Computed values

an Cu self-adatom on Cu(110) was studied in transition-state theory on r²SCAN+rVV10 (remark: this method missed its lab check on barriers), where its hopping rate per path in the easiest direction at 25 °C equals 1.3e+07 s⁻¹, its hopping rate per path in the easiest direction at 100 °C equals 1.5e+08 s⁻¹, its hopping rate per path in the easiest direction at 250 °C equals 2.4e+09 s⁻¹ and its hopping rate per path in the easiest direction at 400 °C equals 1.1e+10 s⁻¹.